rVV10 predicts that β-V2O5 (space group P21/m) (+2.4% uniaxial strain along [100]) has an energy relative to the unstrained cell of 2.711 meV/atom and a uniaxial stress, positive in tension of 2.885 GPa.
HSE06 hybrid DFT predicts that monoclinic Au2PdCuIn2 (space group C2, monoclinic) (remark: doubtful: it includes the strain energy of another functional's geometry) has a formation energy of -0.26 eV per atom.
DFT (PBEsol) predicts that monoclinic Li3TaO4 (space group C2/m, monoclinic) ((001)-plane biaxial strain: -2%) has a lattice constant a of 9.604 Å, a lattice constant b of 2.974 Å, a lattice constant c of 5.144 Å, a density of 6.127 g/cm³, a mean distance to the nearest neighbour of 1.992 Å and a shortest distance from Ta to its first shell of neighbours of 1.946 Å.
r2SCAN+D3(BJ)-ATM predicts that monoclinic Li2TlRhO4 (space group P2/m, monoclinic) (remark: doubtful: it includes the strain energy of another functional's geometry) has a formation energy of -1.33 eV per atom.
vdW-DF3-opt2 predicts that orthorhombic Cu2HgGeSe2Te2 (space group Fmm2, orthorhombic) (remark: doubtful: it includes the strain energy of another functional's geometry) has a formation energy of -0.11 eV per atom.
DFT-LDA predicts that B2 TiCo ((110)-plane biaxial strain: +2%) (remark: doubtful) has an energy relative to the unstrained cell of 6.439 meV/atom and a mean in-plane stress, positive in tension of 4.391 GPa.
PET-OMAD-S (machine-learned potential) predicts that tetragonal LuMo5 (space group P4/mmm, tetragonal) (+1% strain applied along the [100] axis) (remark: without LO-TO splitting) has a highest zone-center phonon frequency of 251 cm⁻¹.
OFR2 predicts that tetragonal MgTaAu2 (space group I4/mmm, tetragonal) has a formation energy of -0.14 eV per atom.
vdW-DF3-opt1 predicts that tetragonal ZnAlBO4 (space group I-4, tetragonal) ((001)-plane biaxial strain: +0.8%) has a volume of 10.2 Å³ per atom.
PET-OMat-S (machine-learned potential) predicts that Ca2Sn4SeS5 (space group Cmmm) (remark: doubtful: the cell and its end members may not have kept one structure) has an energy of mixing from CaSn2S3 and CaSn2Se3 in the I4/mmm structure of 11.89 meV/atom.
PBEsol+DMFT predicts that hexagonal Y3TiB8 (space group P6/mmm, hexagonal) has a largest lasting moment of a d shell in the paramagnet of 0.132 μB, a largest instantaneous moment of a d shell of 1.536 μB and a mass enhancement of the quasiparticles of 1.051.
rVV10 predicts that monoclinic Sn3S2Se4 (space group Cm, monoclinic) ((001)-plane biaxial strain: +1.5%) has a lowest optical phonon at the zone centre (negative if imaginary) of 47.02 cm⁻¹.
r2SCAN meta-GGA gives trigonal WTiSi3C5 (space group P3m1, trigonal) (uniaxial [11-20] strain of -2.4%, laterally clamped) (remark: without LO-TO splitting) a highest zone-center phonon frequency of 852 cm⁻¹.
rev-vdW-DF2 gives tetragonal La4Ag3Zn (space group P4/mmm, tetragonal) (4 GPa) a volume of 25.2 Å³ per atom.
r2SCAN+rVV10 predicts that MgCoSb (space group F-43m) has a density of states within about 0.4 eV of the Fermi level of 0.870 states/eV per atom.
r2SCAN meta-GGA gives tetragonal TaNi6Tl (space group P4/mmm, tetragonal) a density of states within about 0.2 eV of the Fermi level of 0.197 states/eV per atom.
MACE-MPA-0 (machine-learned potential) gives monoclinic MgCu2SiOTe3 (space group Cm, monoclinic) a volume of 23.4 Å³ per atom.
r2SCAN meta-GGA predicts that trigonal HgZn3Te4 (space group P3m1, trigonal) (remark: doubtful: two programs disagree under PBEsol) has a mean lattice thermal conductivity at 300 K of 2.701 W/(m K), a lattice thermal conductivity across the c axis at 300 K of 3.299 W/(m K), a lattice thermal conductivity along the c axis at 300 K of 1.504 W/(m K) and a mean lattice thermal conductivity at 300 K with a single isotope of each element of 2.761 W/(m K).
PBEsol+DMFT gives tetragonal CuO (space group I41/a, tetragonal) (cell parameters taken from AgO) a theoretical band gap of 0.69 eV.
DFT (PBEsol) predicts that orthorhombic Pd2Co5NiGe4 (space group Fmm2, orthorhombic) has a bulk modulus of 185 GPa.
DFT (PBEsol) gives SrAg2Se2 (space group P-3m1) (on the lattice of SrAg2S2) (remark: without LO-TO splitting) a highest zone-center phonon frequency of 192 cm⁻¹.
N12 predicts that hexagonal LuAuO2 (space group P63/mmc, hexagonal) has a volume of 15.5 Å³ per atom.
PET-OMat-S (machine-learned potential) predicts that tetragonal Rh3ZnGa2 (space group P4/mmm, tetragonal) (remark: without LO-TO splitting) has a highest zone-center phonon frequency of 233 cm⁻¹.
When TiAl (P4/mmm) is measured, the formation enthalpy is -73 kJ/mol (from fcc Al and alpha-Ti). PET-OMAD-S (machine-learned potential) predicts that B2 TiAl (space group Pm-3m) has a formation energy of -0.31 eV per atom.
HSEsol predicts that orthorhombic MgPbPAs (space group I212121, orthorhombic) has a theoretical band gap of 0.70 eV.
r2SCAN meta-GGA predicts that rhombohedral Na2SrPbCl6 (space group R3, rhombohedral) (cell parameters taken from Na2SrPbBr6) has a mean distance to the nearest neighbour of 2.959 Å and a mean distance from the Cl site to its 4 nearest neighbours of 3.008 Å.
LDA (VWN) predicts that tetragonal Co2HfSi2 (space group I4/mmm, tetragonal) has a density of states within about 0.2 eV of the Fermi level of 0.528 states/eV per atom.
rVV10 gives monoclinic Re3S4SeTe (space group Cm, monoclinic) a theoretical band gap of 0.00 eV.
DFT (PBEsol) predicts that Sc2ZrN3 (space group I4/mmm) has a formation energy of -2.07 eV per atom.
PBEsol+DMFT gives PdNiF6 (space group R-3) (+0.75% shear strain between [0001] and [11-20]) a theoretical band gap of 3.13 eV.
r2SCAN meta-GGA predicts that hexagonal CaPt2Zn3 (space group P6/mmm, hexagonal) has a density of states within about 0.2 eV of the Fermi level of 0.304 states/eV per atom, a Drude plasma energy (mean over directions) of 6.317 eV, a Drude plasma energy (in the basal plane) of 4.879 eV, a Drude plasma energy (along c) of 8.492 eV, a resistivity times mean free path, ρλ (mean over directions) of 11.73 10⁻¹⁶ Ω m² and a resistivity times mean free path, ρλ (in the basal plane) of 16.86 10⁻¹⁶ Ω m².
DFT (PBEsol) gives Hg4SSeTe2 (space group Amm2) (remark: without LO-TO splitting) a highest zone-center phonon frequency of 224 cm⁻¹.